Computed values

| Crystal | Space group | Functional | Magnetic moment [μB/atom] |
|---|---|---|---|
| triclinic MgMnP$_{2}$O$_{7}$ | P$\bar{1}$ | r²SCAN+U | 0.00 |
| orthorhombic Gd$_{3}$MnB$_{7}$ | Cmcm | DFT-r2SCAN | 1.88 |
| Ra3Fe2O6 | I4/mmm | r²SCAN+U | 0.00 |
| orthorhombic Ti$_{4}$CoNi$_{3}$ | Pmma | DFT-r2SCAN | 0.16 |
| monoclinic Sr$_{2}$Ca$_{2}$Mn$_{3}$TiO$_{12}$ | Pm | r²SCAN+U | 0.00 |
| triclinic KPtH$_{2}$Cl$_{8}$ | P$\bar{1}$ | r²SCAN+rVV10 | 0.00 |
| orthorhombic SrV$_{2}$O$_{5}$ | Pmmn | r²SCAN+U | 0.00 |
| cubic TaFe$_{3}$ | Fm$\bar{3}$m | DFT-r2SCAN | 1.44 |